First-principles data

Compound  Case  Method  Remark  Transition-state energy (relative to the separated reactants) [eV]  Shift of the transition-state energy by the inhibitor (inhibited less uninhibited surface, each at its best site) [eV]
bare (110) face of molybdenum  reaction MoO2Cl2 → MoOCl2* + O* at a full inhibitor layer of 3-hexyne (bound by hexyne → C6H9* + ½ H2; 3.3 per nm²), 1.54 nm² supercell  r2SCAN+rVV10  not checked against measurements; from a constrained structure, not a true saddle; the top may be a constrained point on the way into the layer  0.04  5.20